| Formula | Space group | Theory | Largest spin moment within a sphere without 4f moments [μB] | Mean spin splitting in the top 1 eV of filled states [eV] | Mean spin splitting in the bottom 1 eV of empty states [eV] | Best other order less best altermagnet [meV per magnetic atom] |
|---|---|---|---|---|---|---|
| HoVO3 | P21/c | r2SCAN+U | 1.48 | 0.016 | 0.020 | 2.9 |